Calculations on a (0 1 0)-oriented monoclinic ordered Hf0.5Ti0.5Si surface in P2_1/m, No. 11 (3.7 Å thin film) with DFT-PBE (remark: doubtful: it includes the strain energy of another functional's geometry) yield an E_surf of 1.92 J/m². Calculations on the (10-10) surface of TiTaN2 in P-3m1 (12.7 Å film) with DFT-PBEsol (remark: doubtful: it includes the strain energy of another functional's geometry) yield an E_surf of 2.17 J/m². With DFT (r2SCAN), we obtain for the (001) surface of ZrTiO4 in P2/c (10.3 Å film) (remark: doubtful: it includes the strain energy of another functional's geometry) an E_surf of 1.19 J/m². Calculations on a (1 1 1)-oriented L12 Fe3Pt surface (4.3 Å thin film) with DFT-PBE yield an E_surf of 1.88 J/m². With DFT-PBEsol, we obtain for a (1 1 0)-oriented fluorite-type CoSi2 surface in Fm-3m, No. 225 (15.0 Å thin film) an E_surf of 1.98 J/m². With WC, we obtain for the (110) surface of delta-TiH2 in Fm-3m (4.6 Å film) (remark: doubtful: it includes the strain energy of another functional's geometry) an E_surf of 1.81 J/m². With DFT (r2SCAN), we obtain for a (1 0 0)-oriented orthorhombic Sr2Pt2Cd surface in Immm, No. 71 (4.5 Å thin film) (remark: doubtful: it includes the strain energy of another functional's geometry) an E_surf of 0.70 J/m². With PET-OMAD-S (machine-learned potential), we obtain for a (1 0 0)-oriented orthorhombic Ag3Sn surface in Pmmn, No. 59 (9.6 Å thin film) an E_surf of 0.77 J/m². Calculations on a (1 1 0)-oriented cubic TiMg surface in Pm-3m, No. 221 (14.1 Å thin film) with DFT-PBE (remark: doubtful: it includes the strain energy of another functional's geometry) yield an E_surf of 1.19 J/m². Calculations on a (0 1 0)-oriented orthorhombic Ti5CN4 surface in Immm, No. 71 (6.4 Å thin film) with DFT (r2SCAN) (remark: doubtful: it includes the strain energy of another functional's geometry) yield an E_surf of 1.53 J/m². With DFT-PBEsol, we obtain for a (1 0 0)-oriented tetragonal Ni3Fe surface in I4/mmm, No. 139 (3.5 Å thin film) an E_surf of 2.65 J/m². With WC, we obtain for a (1 0 0)-oriented tetragonal In2AlSb3 surface in I-4m2, No. 119 (6.8 Å thin film) (remark: doubtful: it includes the strain energy of another functional's geometry) an E_surf of 0.55 J/m².